Computed values

crystal  space group  method  ΔEf [eV per atom]
ordered SnSe0.8Te0.2  I4/mmm, tetragonal  r²SCAN  -0.36